Calculated properties

BaCaPtAl (space group R3m, #160) by r2SCAN+rVV10 -> theoretical energy band gap of an isolated layer 0.00 eV
monoclinic HfO2 (space group P21/c), Ba on Hf's site next to Si on Hf's site by HSE06 -> total magnetic moment in charge state -2 0 μ_B
BaBiSbO6 (space group P-31c), Co on Bi's site by r2SCAN with HSE06 band edges (remark: further charges may be stable) -> (0/+) CTL above the VBM 1.15 eV, (0/+) CTL below the CBM 2.21 eV, (-/0) CTL above the VBM 2.30 eV, (-/0) CTL below the CBM 1.06 eV
Y₂(CO₃)₃ (space group I2₁3, #199), (111) face, top layer 3 O, then 3 O, 3 O and 3 C, from the bulk band edges by r²SCAN -> electron affinity (EA) 1.67 eV
ZrNiP2 (space group P4/nmm), (001) surface, ending in half a plane of P over Zr by r²SCAN -> tensile surface stress τ averaged over in-plane directions 1.6 N/m
NbS (space group P-6m2), (10-10) surface, ending in Nb over S by r²SCAN -> workfunction 4.13 eV
Ba2LaAg5S6 (space group C2/m), S vacancy, site 4i at 0.41 0 0.26 by DD-RSH-CAM (remark: further charges may be stable; From another starting structure this defect rearranged the whole cell, so a lower form exists, its energies are upper limits, and its levels may be wrong) -> (0/2+) CTL above the VBM 1.20 eV, (0/2+) CTL below the CBM 1.46 eV
MgMnGa₄Se₈ (space group P4̄, #81), (102) face, top layer MnGa₂Se₃, then Se, from the bulk band edges by HSE06 -> electron affinity (EA) 3.85 eV
TaSeS (space group P3̄m1, #164) by r2SCAN+rVV10 -> theoretical band gap including spin-orbit coupling 0.00 eV; vs lab value: band gap 0 eV (1T, a metal, no gap)
Pd₅SnP (space group P4/mmm, #123), neutral P vacancy defect (Vac(P)), phosphorus-rich environment by r²SCAN -> energy of formation with atoms fixed at their unrelaxed positions 2.23 eV, net magnetic moment change Δμ 0.0 μ_B
Ca₆NbO₈ (space group Fm3̄m, #225), (100) face, top layer O, then Ca₄O₂, from the bulk band edges by r²SCAN -> valence band maximum below the vacuum level 2.13 eV
B2 TiRu, (100) face, top layer half a layer of Ru, then Ti by r²SCAN -> workfunction 3.18 eV